DFT results

## AB-type thermal ALD cycle for Mo on Mo(110) (A = Mo((CH3)3CN)2Cl2, B = CH3OH), doses: 10 Pa for 2 s then 100 Pa for 10 s, with 5 s purges
a mean-field microkinetic model on rev-vdW-DF2 (worse than guessing on published processes) results
remark: this model missed its lab check; the model has no sink for the precursor's carbon, so any that stays limits growth; no growth of Mo, with solid C favoured; that may be false, as this functional puts deposition too far uphill
net Mo loading per cycle at T = 100 °C: 0.00 atoms/nm²
net Mo loading per cycle at T = 200 °C: 0.00 atoms/nm²
net Mo loading per cycle at T = 300 °C: 0.00 atoms/nm²
net Mo loading per cycle at T = 400 °C: 0.00 atoms/nm²

## heavily phosphorus-doped 3C-SiC (F-43m, doping concentration 1.8×10²¹ cm⁻³, 3.7% Si-site substitution), periodic charge-neutral doping, pristine r2SCAN lattice constants, SOC not included
TASK on r2SCAN geometries results
remark: not checked against measurements
number of free electrons per dopant atom: 1